crystal	symmetry	system	theory	result	lab value
ThZr2N4 (thorium zirconium nitride)	Cmcm, orthorhombic	-	HSE06 hybrid DFT	formation enthalpy -1.7 eV/atom	-
Sr3SnS (strontium tin sulfide)	Pnma, orthorhombic	-	an optimally tuned hybrid (PBE-based)	tuned short-range exact-exchange mixing parameter 22.2 %; spread of the WF selected for tuning 6.74 Å²	-
WCo3Ge4	R3	-	r2SCAN meta-GGA	formation enthalpy 0.1 eV/atom	-
Zn4GaAl5Se12 (zinc gallium aluminum selenide)	P1, triclinic	-	r2SCAN+rVV10	formation enthalpy -0.9 eV/atom	-
Hf5Ca12GeO24	P2/m, monoclinic	-	r2SCAN meta-GGA	cell volume per atom 13 Å3/atom	-
Ba2CaMoO6 (barium calcium molybdenum oxide)	I4/m, tetragonal	-	G0W0 with spin-orbit coupling	calculated bandgap energy 3.9 eV	-
IrAl3Sc2Ba6O15	P-6m2, hexagonal	-	r2SCAN meta-GGA	formation enthalpy -3.1 eV/atom	-
Zn17ScLa17GeSi18	Pm, monoclinic	-	r2SCAN meta-GGA	formation enthalpy -0.7 eV/atom	-
LiHf4Ta14Re16Bi4	Amm2	-	r2SCAN meta-GGA	density 16.33 g/cm3; energy above the convex hull of competing phases 27 meV/atom; cohesive energy 7.31 eV/atom; N(E_F) 0.29 per eV per atom	-
ordered ZnTe0.125Se0.875	F-43m, cubic	-	r2SCAN meta-GGA	shallow-donor binding energy in the hydrogenic effective-mass approximation 19.1 meV; effective donor Bohr radius a_D 38.6 angstrom; static relative permittivity ε_r screening a point charge 9.7	-
HfBa23N8F24	Cm, monoclinic	-	r2SCANh	cell volume per atom 23 Å3/atom	-
rhombohedral lanthanum gallate	-	neutral O vacancy	r2SCAN+U with the RPA's correction	vacancy formation energy for the most electronegative species with RPA correction 5.85 eV	-
tribarium silicate (Ba3SiO5)	I4/mcm, tetragonal	-	r2SCAN meta-GGA	weighted surface energy γ̄ (Wulff shape) 0.79 J/m^2; percentage area of the main crystallographic form in the equilibrium habit 53 %; equilibrium morphology flatness 1; elongation of the equilibrium crystal shape 1.05; Wulff shape sphericity Ψ 0.93; ΔE_f (5 nm particle) -3.050 eV/atom	-
WNi12Ge3 (tungsten nickel germanide)	Im-3m, cubic	interstitial C atom	DFT (PBEsol)	single-atom carbon binding energy in the host -1.68 eV; effective volume of one added carbon atom 8.5 Å³; change in total magnetic moment of the cell on adding one C atom 0.00 μB	-
PdPtCdSn intermetallic	Cmcm, orthorhombic	(111) surface	DFT (PBEsol)	specific surface energy 1.1 J/m^2	-
InSb2Te4	R-3m, rhombohedral	neutral Te vacancy	r2SCAN+rVV10	M_tot(with vacancy) − M_tot(pristine) 0.00 μB	-
Sr2MnSn2O8	C2/m	-	r2SCAN+U	site magnetic moment (max.) 2.68 μB; J_s 0.00 T; min(E_non-FM) − E_FM -5 meV per magnetic atom	-
Cu2AgZn3 intermetallic	Immm, orthorhombic	-	r2SCAN meta-GGA	cell volume per atom 14 Å3/atom	-
Sn2AlCu2Li4BS10	P2221, orthorhombic	(201) surface	r2SCAN meta-GGA	specific surface energy 0.5 J/m^2	-
GaSnF7 (gallium tin fluoride)	Imma, orthorhombic	interstitial Ag atom	r2SCAN meta-GGA	effective volume of one added silver atom 45.1 Å³; change in total magnetic moment of the cell on adding one Ag atom 0.00 μB	-
NbNi2Si2 (niobium nickel silicide)	I4/mmm, tetragonal	(112) surface, spin-restricted	r2SCAN meta-GGA	work function φ 4.8 eV	-
LaGeAsO6	P312, trigonal	-	r2SCAN meta-GGA	B_0 167 GPa	-
magnesium selenide (MgSe)	P63/mmc, hexagonal	-	HSEsol, of the electrons alone, at long wavelengths	index of refraction (n) 2.171; double refraction 0.168	MgSe (rock salt, Fm-3m): refractive index = 2.44 (at 589 nm)
Ca2InNb3O10 (calcium indium niobium oxide)	P21, monoclinic	-	r2SCAN meta-GGA	cell volume per atom 14 Å3/atom	-